At the rev-vdW-DF2 level, the reaction Ru(chd)(CO)3* → Ru(chd)(CO)2* + CO* on Ru(0001) precovered with 3.8 CO per nm² (1.59 nm² cell, chd: 1,3-cyclohexadiene) shows a transition-state Ru–C bond length for the bond being broken of 2.57 Å, a ν<sub>imag</sub> of the transition state (magnitude, slab frozen) of 102 1/cm, a q<sub>Bader</sub>(ads) at the TS of -1.07 e and a zero-point vibrational energy correction to the forward reaction barrier of -0.04 eV.